First-principles data

[LAK with a full core hole on r²SCAN geometries] amorphous oxide with a metal composition of In:Ga:Zn = 2:1:2, O atom (neighbours Zn at 1.93 Å (which has 5 O), Zn at 1.95 Å (4 O), Zn at 1.97 Å (4 O)), quenched structure 4, no defects, broadening of 1 eV, energy axis shifted so the ZnO peak matches experiment (remark: not checked against measurements; a learned potential made the glass): X-ray absorption cross-section σ at O K-edge peak 1 of 2 = 1.20 Mb, O K-edge XANES peak height (absolute cross section, 2nd of 2 peaks) = 0.36 Mb
[r²SCAN with half a core hole] amorphous oxide with a metal composition of In:Ga:Zn = 5:1:3, O atom (neighbours Ga at 1.87 Å (which has 4 O), Zn at 2.00 Å (4 O), In at 2.15 Å (5 O), In at 2.43 Å (6 O)), quenched structure 2, no defects, broadening of 1 eV, energy axis shifted so the ZnO peak matches experiment (remark: not checked against measurements; a learned potential made the glass): X-ray absorption cross-section σ at O K-edge peak 1 of 3 = 1.26 Mb, O K-edge XANES peak height (absolute cross section, 2nd of 3 peaks) = 1.35 Mb, σ_abs at the 3rd of 3 O K-edge peaks = 0.80 Mb
[r²SCAN with a full core hole] a-InGaZnO4, O atom (neighbours Zn at 1.95 Å (which has 4 O), Zn at 1.97 Å (4 O), In at 2.14 Å (6 O), In at 2.28 Å (6 O)), quenched structure 2, no defects, broadening of 1 eV, energy axis shifted so the ZnO peak matches experiment (remark: not checked against measurements; a learned potential made the glass): X-ray absorption cross-section σ at O K-edge peak 1 of 2 = 0.75 Mb, O K-edge XANES peak height (absolute cross section, 2nd of 2 peaks) = 1.12 Mb
[LAK with a full core hole on r²SCAN geometries] amorphous In-Ga-Zn oxide (In:Ga:Zn = 5:1:6), O atom (neighbours Zn at 1.97 Å (which has 4 O), Zn at 2.06 Å (5 O), In at 2.09 Å (6 O)), defect-free, quenched sample 3, 1 eV broadening, energy scale calibrated to ZnO's measured peak (remark: not checked against measurements; a learned potential made the glass): X-ray absorption cross-section σ at O K-edge peak 1 of 5 = 0.86 Mb, O K-edge XANES peak height (absolute cross section, 2nd of 5 peaks) = 0.94 Mb, σ_abs at the 3rd of 5 O K-edge peaks = 0.63 Mb, photoabsorption cross-section σ at O K-edge peak 4 of 5 = 0.43 Mb, photoabsorption cross-section σ at O K-edge peak 5 of 5 = 0.37 Mb
[r²SCAN with half a core hole] amorphous oxide with a metal composition of In:Ga:Zn = 1:1:4, O atom (neighbours Zn at 1.94 Å (which has 4 O), Zn at 1.95 Å (4 O), Zn at 2.01 Å (4 O), Zn at 2.02 Å (3 O); 2.6 Å from the defect) at an O vacancy (charge 0; the missing O was bonded to 1 In and 3 Zn; nearest metals Zn at 1.5 Å, Zn at 1.7 Å, In at 1.9 Å, Zn at 2.5 Å and Zn at 3.6 Å), convolved with a 1 eV broadening function, energies calibrated on the observed peak of ZnO (remark: not checked against measurements; a learned potential made the glass): O K-edge XANES peak cross-section (only peak) = 1.31 Mb
[r²SCAN with a full core hole] amorphous oxide with a metal composition of In:Ga:Zn = 3:1:1, O atom (neighbours Ga at 1.98 Å (which has 5 O), Zn at 1.99 Å (4 O), In at 2.08 Å (5 O), In at 2.20 Å (6 O)), quenched structure 1, no defects, broadening of 1 eV, energy axis shifted so the ZnO peak matches experiment (remark: not checked against measurements; a learned potential made the glass): X-ray absorption cross-section σ at O K-edge peak 1 of 3 = 0.91 Mb, O K-edge XANES peak height (absolute cross section, 2nd of 3 peaks) = 0.85 Mb, σ_abs at the 3rd of 3 O K-edge peaks = 0.42 Mb
[LAK with a full core hole on r²SCAN geometries] amorphous oxide with a metal composition of In:Ga:Zn = 1:2:1, O atom (neighbours Ga at 1.85 Å (which has 4 O), Ga at 1.87 Å (4 O), In at 2.14 Å (5 O)), quenched structure 1, no defects, broadening of 1 eV, energy axis shifted so the ZnO peak matches experiment (remark: not checked against measurements; a learned potential made the glass): O K-edge XANES peak cross-section (only peak) = 1.52 Mb
[r²SCAN with a full core hole] amorphous oxide of In and Ga in the atomic ratio 3:1, O atom (of a hydroxyl; neighbours Ga at 1.92 Å (which has 5 O), In at 2.14 Å (6 O), In at 2.25 Å (6 O); H at 1.021 Å; 1.02 Å from the defect) at interstitial H (charge +1; as a hydroxyl; nearest metals Ga at 2.4 Å, In at 2.5 Å, Ga at 2.5 Å, In at 2.5 Å and In at 2.6 Å), convolved with a 1 eV broadening function, energies calibrated on the observed peak of ZnO (remark: not checked against measurements; a learned potential made the glass; the structure isn't a minimum in HSE06): X-ray absorption cross-section σ at O K-edge peak 1 of 4 = 0.72 Mb, O K-edge XANES peak height (absolute cross section, 2nd of 4 peaks) = 1.26 Mb, σ_abs at the 3rd of 4 O K-edge peaks = 0.47 Mb, photoabsorption cross-section σ at O K-edge peak 4 of 4 = 0.51 Mb